## orthorhombic SrPtH<sub>4</sub> (space group Immm, #71)
DD-RSH-CAM with spin-orbit coupling results
computed excess of the least direct gap over the band gap by DD-RSH-CAM: 0.78 eV